Computed values

tetragonal barium rhodium silver arsenide BaRhAgAs2 [I-4m2], under biaxial strain of +1.5% in the (001) plane; PBE; lattice strain Δd/d_0 of the (001) planes -3.212 %
hexagonal ordered Si0.5Ge0.5 [P-6m2], under biaxial strain of -0.5% in the (10-10) plane; GW (G₀W₀@PBE); calculated lowest direct band-gap energy E_dir 0.928 eV
tetragonal strontium ruthenium arsenide SrRu2As2 [I4/mmm], -3% uniaxial deformation along [100]; SevenNet-0 (machine-learned potential) (remark: without LO-TO splitting); highest optical phonon frequency at Γ 220 cm-1
BiSbSe2Te, freestanding sheet, strained +0.75% along both in-plane axes; HSE06@PBE; calculated energy gap 1.3 eV
AlB2N2P [Cm]; rVV10; softest optical mode frequency at q = 0 (negative if unstable) -65.31 cm-1
RuRhCo2 [Cmmm], +1.6% biaxial strain in the (001) plane; r²SCAN+rVV10; N(E) within ~0.2 eV of E_F 0.983 states/eV per atom; average v_F 3.390 10⁵ m/s; spin polarization near the Fermi level -21.69 %; maximum site-projected spin moment 2.095 Bohr magnetons
tetragonal Fe-Co-Ni compound Fe3Co2Ni [P4/mmm]; PET-OMat-S (machine-learned potential); isotropic shear modulus μ (Hill approximation) 36.21 GPa; VRH Young's modulus 101.2 GPa; elastic stiffness constant C11 171.7 GPa; elastic stiffness constant C12 170.9 GPa; elastic stiffness constant C13 150.6 GPa; elastic stiffness constant C33 184.7 GPa
Ga3AlSb4 [P3m1]; PET-OMAD-S (machine-learned potential); enthalpy of formation -0.1 eV atom⁻¹
AgTl4MnF9 [Pmc21]; PBE+U; maximum site-projected spin moment 3.000 Bohr magnetons
SnC3 [P-4m2]; PBE; bulk elastic modulus 197 GPa
K3Cl2Br [I4/mmm], +2% uniaxial strain along [110]; PBEsol; softest optical mode frequency at q = 0 (negative if unstable) 39.36 cm-1
rhombohedral ordered Hg0.5Zn0.5S0.5Te0.5 [R3m]; PET-OMat-S (machine-learned potential); bulk elastic modulus 42 GPa